Calculated properties

Formula & Symmetry & Theory & Energy of formation [eV per atom] \\
\hline
FeNb$_4$S$_8$ & C2/m, no. 12 & r2SCAN+rVV10 & -1.21 \\
Ni$_2$RhPt$_8$ & P$\bar{1}$, no. 2 & DFT (r2SCAN) & -0.05 \\
Hf$_4$Mn$_3$Ir & Pmmm, no. 47 & DFT (r2SCAN) & -0.28 \\
Fr2NaMoI6 & Fm-3m & r2SCAN+U+rVV10 & -1.20 \\
YCu$_6$Al$_5$ & Fddd, no. 70 & DFT (r2SCAN) & -0.41 \\
BaLa$_2$F$_8$ & P4/mmm, no. 123 & DFT (r2SCAN) & -4.33 \\
Li$_3$Ca$_2$RuO$_6$ & C2/m, no. 12 & DFT (r2SCAN) & -2.24 \\
Cd$_4$MnSe$_5$ & I$\bar{4}$, no. 82 & r2SCAN+rVV10 & -0.76 \\
Sc$_2$CoIr & P4/mmm, no. 123 & DFT (r2SCAN) & -0.73 \\
Sc$_3$Cu$_6$Ga$_5$ & Immm, no. 71 & DFT (r2SCAN) & -0.42 \\
RbFe(HPO$_3$)$_2$ & P6$_3$mc, no. 186 & r2SCAN+U & -1.92 \\
BaMg2Pt2 & I4/mmm & DFT (r2SCAN) & -0.83 \\
LiTlIBr & P6$_3$mc, no. 186 & r2SCAN+rVV10 & -1.13 \\
Mg$_{17}$CuAl$_{11}$ & Cm, no. 8 & DFT (r2SCAN) & -0.03 \\
Sc6SeO12 & R-3 & DFT (r2SCAN) & -3.20 \\
Sr$_3$Mn$_2$MoO$_9$ & P$\bar{3}$m1, no. 164 & r2SCAN+U & -2.63 \\
MgRhIn & P42/mmc & DFT (r2SCAN) & -0.51 \\
K3LiMg2Cl8 & P-3m1 & r2SCAN+rVV10 & -2.19 \\
Ba8AuN2 & C2/m, No. 12 & r2SCAN+rVV10 & -0.45 \\
C$_3$H$_{14}$AgClN$_6$OS$_3$ & P$\bar{1}$, no. 2 & r2SCAN+rVV10 & -0.39 \\
Pd$_6$Cu$_3$Sn & P2$_1$/m, no. 11 & DFT (r2SCAN) & -0.23 \\
Ag$_{14}$ZnAl & Amm2, no. 38 & DFT (r2SCAN) & -0.01 \\
RbIn$_4$I$_5$ & I4/m, no. 87 & r2SCAN+rVV10 & -0.70 \\
Cs$_2$Cu(CO$_3$)$_2$ & Fdd2, no. 43 & r2SCAN+U & -1.68 \\
CuAu4 & C2/m & DFT (r2SCAN) & -0.01 \\
Sr2RuGa3 & P63/mmc & DFT (r2SCAN) & -0.41 \\
LaZnSi & Pmmm & DFT (r2SCAN) & -0.70 \\
Bi$_4$O$_4$Se$_3$ & Amm2, no. 38 & DFT (r2SCAN) & -0.90 \\
CaLaTi$_2$O$_6$ & P2, no. 3 & r2SCAN+U & -3.51 \\
C$_{16}$H$_{13}$BrN$_2$O$_2$ & P$\bar{1}$, no. 2 & r2SCAN+rVV10 & -0.13 \\
YAu2Ge & Cmcm & DFT (r2SCAN) & -0.69 \\
RhIr$_2$O$_6$ & P321, no. 150 & DFT (r2SCAN) & -0.88 \\